Computed values

formula  space group  case  theory  result
cubic Mo  Im-3m  O_i–S_Mo defect pair, 108-site supercell, 2.39 Å apart, sharing no host neighbours, O beside 5 Mo  r²SCAN  excess relaxation volume of the pair over the two separated defects combined 0.3 Å3; largest displacement among the host lattice atoms 0.22 Å; partial charge on oxygen from Bader analysis -1.20 e; minimum O-Mo distance 1.99 Å; partial charge on sulfur from Bader analysis -0.97 e; minimum S-Mo distance 2.34 Å
hexagonal Ru  P63/mmc  H-O interstitial pair, 96-site supercell, 2.05 Å apart, sharing no host neighbours, H beside 3 Ru, O beside 4 Ru  r²SCAN  excess relaxation volume of the pair over the two separated defects combined 0.2 Å3; largest displacement among the host lattice atoms 0.38 Å; partial charge on hydrogen from Bader analysis -0.20 e; minimum H-Ru distance 1.76 Å; partial charge on oxygen from Bader analysis -0.96 e; minimum O-Ru distance 1.89 Å
cubic W  Im-3m  Al_W + O_i defect complex, 108-site supercell, 3.64 Å apart, sharing 1 host neighbour, O beside 4 W  r²SCAN  excess relaxation volume of the pair over the two separated defects combined 0.1 Å3; largest displacement among the host lattice atoms 0.22 Å; partial charge on aluminum from Bader analysis 1.56 e; minimum Al-W distance 2.75 Å; off-centre shift of aluminum relative to its lattice site 0.03 Å; partial charge on oxygen from Bader analysis -1.27 e
orthorhombic nickel silicide NiSi  Pnma  As_Si + H_i defect complex, MnP type structure, 96-site supercell, 3.77 Å apart, sharing 1 host neighbour, H beside 3 Ni and 2 Si  r²SCAN  excess relaxation volume of the pair over the two separated defects combined 0.1 Å3; largest displacement among the host lattice atoms 0.15 Å; partial charge on arsenic from Bader analysis -0.12 e; minimum As-Ni distance 2.29 Å; off-centre shift of arsenic relative to its lattice site 0.03 Å; partial charge on hydrogen from Bader analysis -0.29 e
cubic intermetallic RuAl  Pm-3m  Cu_Ru + C_i defect complex, CsCl type structure, 108-site supercell, 2.25 Å apart, sharing 4 host neighbours, C beside 2 Al and 3 Ru  r²SCAN  excess relaxation volume of the pair over the two separated defects combined 1.0 Å3; largest displacement among the host lattice atoms 0.44 Å; partial charge on copper from Bader analysis -0.42 e; minimum Cu-Al distance 2.63 Å; off-centre shift of copper relative to its lattice site 0.02 Å; partial charge on carbon from Bader analysis -1.52 e
rhodium  Fm-3m, No. 225  pair of substitutional chlorine (replacing rhodium) and interstitial oxygen atoms, 108-site supercell, 4.24 Å apart, sharing 1 host neighbour, O beside 4 Rh  r²SCAN  excess relaxation volume of the pair over the two separated defects combined -1.2 Å3; largest displacement among the host lattice atoms 0.48 Å; partial charge on chlorine from Bader analysis -0.42 e; minimum Cl-Rh distance 2.43 Å; off-centre shift of chlorine relative to its lattice site 0.33 Å; partial charge on oxygen from Bader analysis -0.85 e
cubic Cu  Fm-3m  Ni_Cu + H_i defect complex, 108-site supercell, 1.64 Å apart, sharing 4 host neighbours, H beside 5 Cu  r²SCAN  excess relaxation volume of the pair over the two separated defects combined 0.0 Å3; largest displacement among the host lattice atoms 0.04 Å; partial charge on nickel from Bader analysis -0.03 e; minimum Ni-Cu distance 2.50 Å; off-centre shift of nickel relative to its lattice site 0.03 Å; partial charge on hydrogen from Bader analysis -0.27 e